- wurtzite aluminum nitride, (Si_Al–Ti_Al) defect complex, charge +1, spin 1/2, about C1 symmetry, nucleus: Al with 4 N at 1.88 to 1.90 Å, 3.02 Å from the atom with the most spin: DD-PBE0 on HSE06 geometries (remark: the isotropic part lacks core polarization) ²⁷Al Fermi contact coupling A_iso 15.0 MHz, ²⁷Al dipolar hyperfine coupling b (A∥ = a_iso + 2b) 0.74 MHz
- α-cristobalite SiO2(101) with 4.9 single silanols per nm², surface O atom (bonded to Si, and to Ru of the adsorbate; accepting an H bond from O; 0.5 Å below the adsorbate-free surface's top heavy atom) beside the adsorbed product of the step O-Ru(EtCp)* + O3 → O-Ru(EtCpO3)* (earlier: Ru(EtCp)(dmpd) binds at O-H and loses dmpd as Hdmpd; dmpd = 2,4-dimethylpentadienyl), coverage 0.61 per nm²: HSE06 ΔSCF on r2SCAN+rVV10 geometries (remark: its lab check passed, but had no case like this; the product may have lower forms) O 1s binding energy (referenced to the vacuum level of the adsorbate-free surface, calibrated to one measured line) 536.03 eV, oxygen 1s core-electron binding energy shift (ΔCEBE) from the same level in the substrate -1.92 eV
- monoclinic hafnia (P2_1/c, #14), (Ti_Hf–Zr_Hf) defect complex, charge -2, spin 1, about C1 symmetry, nucleus: O with 3 Hf at 2.09 to 2.21 Å and 1 Ti at 2.26 Å, 2.26 Å from the atom with the most spin: PBEsol on HSE06 geometries Fermi contact hyperfine coupling a_iso of ¹⁷O 1.55 MHz, uniaxial hyperfine constant b of the oxygen-17 nucleus (A∥ = a + 2b) -1.50 MHz, ¹⁷O quadrupole coupling constant 0.49 MHz, net spin within the atom's Voronoi cell 0.040 electrons
- a-Ga-Zn-O (cation ratio Ga:Zn = 1:1), Zn atom (bonded to 5 O; 2.96 Å from the defect) at interstitial H (charge -1; as a hydroxyl; nearest metals Zn at 2.4 Å, Zn at 2.5 Å, Ga at 2.6 Å, Ga at 2.8 Å and Zn at 3.0 Å): r2SCAN meta-GGA (remark: not checked against measurements; a learned potential made the glass; metals trap two of the electrons; includes a lasting rearrangement of the glass; without the cell's charged background, about 0.2 eV higher per unit of positive charge; with the core hole its sign may differ) initial-state ΔBE(Zn 1s) vs. the Zn mean in the defect-free film -0.14 eV, Zn 1s binding energy shift in the initial-state approximation, relative to the same atom without the defect 0.09 eV
- low-density a-InGaZnO4 model with ρ = 5.24 g·cm⁻³, O atom (bonded to 1 In, 1 Ga and 1 Zn; 2.86 Å from the defect) at an O vacancy with one H 4.2 Å away (charge -1; as H on metal; the missing O was bonded to 2 In and 1 Zn; the metals nearest to the vacant site are In at 1.6 Å, In at 1.8 Å, Zn at 2.2 Å, Zn at 2.6 Å and In at 3.4 Å): r2SCAN meta-GGA (remark: not checked against measurements; a learned potential made the glass; metals trap two of the electrons, and in HSE06 such forms are almost never as stable as charge +1; without the cell's charged background, about 0.2 eV higher per unit of positive charge; with the core hole its sign may differ) initial-state ΔBE(O 1s) vs. the O mean in the defect-free film -0.31 eV, O 1s binding energy shift in the initial-state approximation, relative to the same atom without the defect -0.03 eV
- aqueous conversion of [As(C2O4)2(OH)2]⁻ (octahedral, singlet, ligand bound by 4 carboxyl O) to [As(C2HO4)(C2O4)(OH)3]⁻ (octahedral, singlet, ligand bound by 3 carboxyl O, protonated at carboxyl O), balanced by liquid water; ligand, in any protonation state: oxalate: ωB97M-V/SMD//B3LYP-D4 with no outer waters (remark: not checked against measurements) change in standard Gibbs free energy at 25 °C 27.6 kJ/mol
- iridium dioxide (IrO2) (P4_2/mnm, #136), Co_i: r2SCAN meta-GGA (remark: not checked against measurements) dissolution energy of Co, referenced to bulk Co 2.05 eV
- a Si dangling bond (backed by two Si and one O) near the interface of HfSiO4 on Si(001), 0.6 Å into the Si from interface 2, the lower (001) face of Si against HfSiO4, total charge 0, reaction: Si• + HCl → Si-Cl + H: HISS (remark: one path at one site in one model; an end point may not be fully relaxed; not checked against measurements) energy of the separated products relative to the separated reactants 0.80 eV
- cubic Y2O3 (Ia-3), Ge on Y's site next to Si on Y's site, charge +1, spin 1/2, on the Y site with 6 O at a mean 2.28 Å and the Y site with 6 O at a mean 2.28 Å, about C1 symmetry: r2SCAN on HSE06 geometries (remark: this charge is never the stable one) net unpaired spin on all germanium atoms combined 0.48 electrons, net unpaired spin on all oxygen atoms combined 0.48 electrons, net unpaired spin on all silicon atoms combined 0.00 electrons, net unpaired spin on all yttrium atoms combined 0.04 electrons
- an O vacancy with added S near the interface of SiO2 on the polar faces of 4H-SiC, 0.7 Å into the amorphous SiO2 from interface 2, the C face, (000-1), of 4H-SiC against SiO2: r2SCAN meta-GGA (remark: one site in one model; one charge is only metastable; the same calculation in HSE06 missed its lab check) ε(0/-1) − E_VBM, 4H-SiC 3.68 eV, ε(0/-2) − E_VBM, 4H-SiC 3.52 eV, ε(-1/-2) − E_VBM, 4H-SiC 3.35 eV
- gas-phase conversion of TiHF3 to TiH2F2 via protonolysis by H2 with release of HF: PBE0-D3(BJ)//ωB97X-D3(BJ) (remark: the same calculation in ωB97M-V missed its lab check on transition metals' reaction enthalpies) enthalpy change of the reaction at 298 K 203.4 kJ/mol
- ruthenium metal (Ru) (P6_3/mmc, #194), (0001) cleavage with Cu replacing Ru atoms at the fracture plane, copper sheet of 15.79 atoms per nm², i.e. 1 per primitive 1×1 cell, uncharged cell, split between atomic planes separated by 2.13 Å, surface then relaxed with the copper on it: r2SCAN meta-GGA net Bader charge of copper 0.00 e, nearest Cu–Ru separation 2.605 Å, vertical position of Cu with respect to the outermost host atom (positive outward) 2.09 Å